optB88-vdW gives Ba2 O6 Ru1 Zr1 in #225 a net magnetization of 0.2 μB per atom. PET-MAD-S 1.6 (machine-learned potential) predicts that C4 Nb1 Ta3 in #25 (ε_[001] = +0.5%, uniaxial) has an atomic volume of 12 Å^3/atom. HSE06@PBE gives 2H-AlP (-1% equibiaxial strain in (0001)) a calculated electronic band gap of 2.7 eV. In the lab, unstrained AlP (F-43m) shows a band gap of 2.45 eV (300 K). GFN1-xTB (tight binding) gives fcc Ru a G_Hill of 150.8 GPa, a modulus of elasticity (Hill average) of 366.5 GPa, a c11 of 346.8 GPa, a c12 of 148.6 GPa, a c44 of 199.7 GPa and a Poisson's ratio from the Hill-averaged bulk and shear moduli of 0.215. Experimentally, Ru (P63/mmc) has a shear modulus of 172.7 GPa and a Young's modulus of 414 GPa (annealed). Experimentally, Ru (hcp, P63/mmc) has a Poisson's ratio of 0.25. PET-OMAD-S (machine-learned potential) gives As2 Mg1 Si1 in #156 a G_Hill of 16.91 GPa, a modulus of elasticity (Hill average) of 45.70 GPa, a c11 of 65.05 GPa, a c12 of 46.24 GPa, a c13 of 33.07 GPa and a c33 of 109.9 GPa. PET-OMat-S (machine-learned potential) gives B4 Co1 Fe3 in #6 (-2.25% equibiaxial strain in (001)) an elastic strain energy of 11.27 meV atom⁻¹ and an avg. in-plane stress (+ = tension) of -10.26 GPa. GFN1-xTB (tight binding) gives SnSi7C8 in P3m1 (+4.5% shear strain between [11-20] and [0001]) a hole effective mass mh* harmonically averaged over directions of 1.570 m_0, an elastic strain energy of 7.169 meV atom⁻¹ and a shear stress τ of 4.432 GPa. DFT-PBEsol gives H3 Lu1 O3 in #173 (+3% biaxial strain in (112̄0), no Poisson relaxation) (remark: doubtful: a control may not isolate what it is meant to, or may not be quite as described) a minimum first-shell coordination distance d_min of Lu of 2.373 angstrom and a d_max from Lu to its first coordination shell of 2.747 angstrom. DFT (LDA) gives Ta2Nb3C5 in R-3m a calculated electronic band gap of 0.0 eV. HSE06@PBE gives Al2 B1 In1 N4 in #156 a calculated electronic band gap of 2.4 eV. DFT-PBEsol predicts that RhCo in Pm-3m has a mean density of states in a window of roughly ±0.2 eV centred on EF of 1.616 states/eV per atom, an average vF of 2.837 10⁵ m/s, a spin polarization near the Fermi level of -68.95 % and a maximum spin magnetic moment on a single atom of 2.052 μB. DFT-PBE gives C1 Mn3 Sn1 in #166 a density ρ of 8.117 g/cm³, an average nearest-neighbor distance of 2.115 angstrom, a lattice parameter along the a axis of 5.442 angstrom, a c-axis length of 7.072 angstrom and a ⟨dNN⟩ (C site, 6-fold coordination) of 1.964 angstrom.